DFT results

| Compound | Method | Longest Al-Cl bond length in the adsorbate [Å] |
|---|---|---|
| Al(N(CH3)2)Cl2/Al3Sc(111) (Al/Sc-terminated) | rev-vdW-DF2 | 2.23 |